Simulation summary

monoclinic Au$_2$Pd$_5$Mg$_2$ (space group #12); r2SCAN; nearest neighbours (Mg–Pd): 2.70 Å; nearest neighbours (Au–Au): 2.78 Å
Co3Si (space group Pm-3m); r2SCAN; magnetisation: 1.19 T; spin polarisation at Fermi level: -41 %
monoclinic NiY$_6$Te$_5$ (space group #12); r2SCAN+rVV10 (remark: metallic, and in good metals electrons carry most of the heat); bulk over shear modulus: 1.51; longitudinal sound speed: 4.11 km/s; transverse sound speed: 2.44 km/s; mean sound speed: 2.70 km/s; Debye temperature: 263 K; minimum lattice thermal conductivity: 0.54 W/(m K)
Sr2PtTiO6 (space group P21/c); r2SCAN; calculated least direct gap with spin-orbit coupling: 1.36 eV